{"compound": "amorphous InGaZnO4 of low density (5.53 g/cm³)", "system": "O atom (bonded to 1 In and 2 Ga; 3.61 Å from the defect) at interstitial H (charge +1; as a hydroxyl; nearest metals Zn at 2.4 Å, Ga at 2.5 Å, Ga at 2.5 Å, In at 2.6 Å and In at 3.0 Å)", "method": "r²SCAN", "remark": "such values missed their lab check; a learned potential made the glass", "nuclear quadrupole coupling constant C_Q of ¹⁷O [MHz]": 5.91, "asymmetry parameter η of the electric field gradient tensor": 0.37}
{"compound": "amorphous In-Ga-Zn oxide (In:Ga:Zn = 4:2:3)", "system": "O atom (bonded to 2 In and 1 Ga; 2.63 Å from the defect) at an O vacancy (charge 0; the missing O was bonded to 1 In, 1 Ga and 1 Zn; nearest metals Ga at 1.5 Å, Zn at 1.6 Å, In at 2.1 Å, In at 3.2 Å and In at 3.4 Å)", "method": "r²SCAN", "remark": "such values missed their lab check; a learned potential made the glass", "nuclear quadrupole coupling constant C_Q of ¹⁷O [MHz]": 5.56, "asymmetry parameter η of the electric field gradient tensor": 0.30}
{"compound": "a-InGaZnO (In:Ga:Zn = 3:1:2)", "system": "O atom (bonded to 2 In and 2 Zn; 3.62 Å from the defect) at an O vacancy (charge 0; the missing O was bonded to 2 In, 1 Ga and 1 Zn; nearest metals In at 1.5 Å, In at 1.7 Å, Ga at 2.3 Å, Zn at 2.9 Å and Ga at 3.4 Å)", "method": "r²SCAN", "remark": "such values missed their lab check; a learned potential made the glass; includes a lasting rearrangement of the glass", "nuclear quadrupole coupling constant C_Q of ¹⁷O [MHz]": 2.64, "asymmetry parameter η of the electric field gradient tensor": 0.60}
{"compound": "a-InGaZnO (In:Ga:Zn = 2:1:1)", "system": "O atom (bonded to 1 In, 1 Ga and 2 Zn at 1.90 to 2.28 Å), defect-free, quenched sample 5", "method": "r2SCAN with semicore states", "remark": "such values missed their lab check; a learned potential made the glass", "nuclear quadrupole coupling constant C_Q of ¹⁷O [MHz]": -1.95}
{"compound": "a-InGaZnO (In:Ga:Zn = 5:1:3)", "system": "O atom (bonded to 4 In; 2.63 Å from the defect) at interstitial H (charge -1; as H on metal; nearest metals In at 1.8 Å, In at 2.3 Å, In at 2.4 Å, Zn at 2.7 Å and In at 3.4 Å)", "method": "r²SCAN", "remark": "such values missed their lab check; a learned potential made the glass; usually not the lowest form at this charge; includes a lasting rearrangement of the glass", "nuclear quadrupole coupling constant C_Q of ¹⁷O [MHz]": -1.33, "asymmetry parameter η of the electric field gradient tensor": 0.87}
{"compound": "a-InGaZnO (In:Ga:Zn = 1:1:4)", "system": "O atom (bonded to 2 Ga and 2 Zn at 1.87 to 2.12 Å), defect-free, quenched sample 2", "method": "LAK on r2SCAN geometries", "remark": "such values missed their lab check; a learned potential made the glass", "nuclear quadrupole coupling constant C_Q of ¹⁷O [MHz]": 2.81}
{"compound": "a-InGaZnO (In:Ga:Zn = 10:1:1)", "system": "O atom (bonded to 3 In and 1 Zn; 3.79 Å from the defect) at an O vacancy (charge +2; the missing O was bonded to 2 In and 1 Zn; nearest metals In at 2.1 Å, Zn at 2.2 Å, In at 2.6 Å, In at 3.3 Å and In at 3.4 Å)", "method": "LAK on r2SCAN geometries", "remark": "such values missed their lab check; a learned potential made the glass", "nuclear quadrupole coupling constant C_Q of ¹⁷O [MHz]": 2.17}
{"compound": "a-InGaZnO (In:Ga:Zn = 1:1:2)", "system": "O atom (bonded to 1 In and 3 Zn at 1.94 to 2.25 Å), defect-free, quenched sample 1", "method": "LAK on r2SCAN geometries", "remark": "such values missed their lab check; a learned potential made the glass", "nuclear quadrupole coupling constant C_Q of ¹⁷O [MHz]": 0.89}
{"compound": "a-InGaZnO (In:Ga:Zn = 1:3:6)", "system": "O atom (of a hydroxyl; neighbours Zn at 1.97 Å (which has 4 O), Zn at 2.18 Å (4 O), In at 2.20 Å (6 O); H at 0.974 Å; 0.97 Å from the defect) at interstitial H (charge -1; as a hydroxyl; nearest metals Zn at 2.5 Å, Zn at 2.6 Å, In at 2.7 Å, Ga at 3.0 Å and Zn at 3.0 Å)", "method": "LAK on r2SCAN geometries", "remark": "such values missed their lab check; a learned potential made the glass; it may ionize in a larger cell; metals trap two of the electrons, and in HSE06 such forms are almost never as stable as charge +1; includes a lasting rearrangement of the glass", "nuclear quadrupole coupling constant C_Q of ¹⁷O [MHz]": -6.55, "asymmetry parameter η of the electric field gradient tensor": 0.64}
{"compound": "amorphous In-Ga-Zn oxide (In:Ga:Zn = 2:1:2)", "system": "O atom (bonded to 2 In and 2 Zn at 1.93 to 2.22 Å), defect-free, quenched sample 3", "method": "HSE06 on r2SCAN geometries", "remark": "such values missed their lab check; a learned potential made the glass", "nuclear quadrupole coupling constant C_Q of ¹⁷O [MHz]": -1.51}
{"compound": "amorphous In2O3", "system": "O atom (bonded to 4 In at 2.16 to 2.30 Å), defect-free, quenched sample 1", "method": "r²SCAN", "remark": "such values missed their lab check; a learned potential made the glass; the sign means little, as η is near 1", "nuclear quadrupole coupling constant C_Q of ¹⁷O [MHz]": 1.42, "asymmetry parameter η of the electric field gradient tensor": 0.92}
{"compound": "a-InGaZnO (In:Ga:Zn = 2:2:1)", "system": "O atom (bonded to 3 Ga; 2.38 Å from the defect) at interstitial H (charge +1; as a hydroxyl; nearest metals Ga at 2.3 Å, Zn at 2.6 Å, Ga at 2.9 Å, In at 3.1 Å and Ga at 3.2 Å)", "method": "LAK on r2SCAN geometries", "remark": "such values missed their lab check; a learned potential made the glass; includes a lasting rearrangement of the glass", "nuclear quadrupole coupling constant C_Q of ¹⁷O [MHz]": 4.21}